compound, symmetry, method, calculated energy band gap [eV]
InTa3O9, C2/c, DD-r2SCANH with spin-orbit coupling, 7.60